DFT results

Within HSE06, Ag2CuMg3 (P4/mmm) (remark: without LO-TO splitting) is found to have a top zone-centre optical mode of 249 cm-1.

O (P42/mnm) (at 1.5 GPa) was studied in r²SCAN+SOC, where its net magnetic moment μ equals 1.00 μ_B/atom.

Within r²SCAN, Al3NiCoRu (P4mm) (biaxially strained by +1% in the (001) plane) is found to have a phonon-limited basal-plane resistivity at room temperature of 8.953 micro-ohm cm, a phonon-limited resistivity along the c axis at room temperature of 9.603 micro-ohm cm, an electron-phonon coupling constant λ of 0.147 and an electron mean free path at room temperature of 23.34 nm.

Zn3SSe2 (I-4m2) was studied in r²SCAN, where its V/N equals 21.6 Å³/atom.

TiGe3O8 (C222) was studied in r²SCAN, where its V/N equals 10.7 Å³/atom.

NbAu3SeTe3 (R3m) was studied in LDA, where its V/N equals 27.9 Å³/atom.

B4P2BiSb (P-4m2) was studied in MS0, where its calculated lowest direct bandgap equals 0.815 eV.

Within r²SCAN, Pd2CuMg (P4/mmm) is found to have a V/N of 14.2 Å³/atom.

Within MVS, ZrMoGeS6 (P3m1) is found to have a mean density of states in a window of roughly ±0.2 eV centred on E_F of 0.187 states/eV per atom.

CoAuSr2Si2 (P-4m2) was studied in SevenNet-0 (machine-learned potential) (remark: not the ground state; doubtful: it relaxed to a cell whose proportions differ from the given one's by over 8%; without LO-TO splitting), where its top zone-centre optical mode equals 309 cm-1.

Within PBEsol, InPd3 (Pm-3m) (biaxially strained by -1.5% in the (111) plane) (remark: without LO-TO splitting) is found to have a top zone-centre optical mode of 217 cm-1.

InCuS2 (P-4m2) (using the CuInSe2 cell parameters) was studied in r²SCAN, where its mean nearest-neighbor separation equals 2.486 Å and its average distance from the S site to its 4 nearest neighbors equals 2.520 Å.